Simulation summary

CN on Ru(0001) in the presence of 3.9 nm⁻² of preadsorbed CN, periodic surface cell of 1.02 square nanometres
functional: rev-vdW-DF2
Bader net charge Q$_{ads}$: -0.57 e
ΔΦ$_{ads}$: 0.34 eV
highest harmonic vibrational frequency of the adsorbate: 1852 cm^-1